* reaction Ru(cymene)(tmm)* → Ru(CH2C(CH)CH2)(cymene)* + H* on Ru(0001) precovered with 7.5 O per nm², 1.59 nm² cell, cymene: p-cymene, tmm: trimethylenemethane: harmonic transition-state theory on optB88-vdW//rev-vdW-DF2 (remark: the same calculation in rev-vdW-DF2 missed its lab check on clean surfaces' barriers; any barrier to entering the layer is left out; may be too fast, as any rise to the separated fragments isn't counted) log10 of the reaction probability per collision from the gas (300 °C, if the layer doesn't block it) 0.0